Computed values

Calculations on gaseous In(PH3) (name: (phosphine)indium) with ωB97M-V//ωB97X-D3(BJ) (remark: not checked against measurements) yield an ionisation energy (vertical) of 5.27 eV, an IP_ad of 5.16 eV, an EA_vert of 0.20 eV, an adiabatic electron affinity of 0.29 eV and a VDE (anion) of 0.29 eV.
With CCSD(T)//ωB97X-D3(BJ), we obtain for gaseous SnMe4 (name: tetramethyltin) (remark: not checked against measurements) an ionisation energy (vertical) of 9.71 eV and an IP_ad of 8.70 eV.
With r²SCAN-D4//ωB97X-D3(BJ), we obtain for gaseous acnac (name: the neutral radical of the 4-methylamino-3-penten-2-onato ligand) (remark: not checked against measurements) an ionisation energy (vertical) of 8.68 eV, an adiabatic ionization potential with rearrangement of the cation of 6.10 eV, an EA_vert of 1.81 eV and a VDE (anion) of 2.49 eV.
Calculations on gaseous [Al(NMe2)3]2 (name: tris(dimethylamido)aluminium dimer) with r²SCAN-D4//ωB97X-D3(BJ) (remark: this method's mean absolute error is over its lab check's limit) yield an ionisation energy (vertical) of 6.39 eV.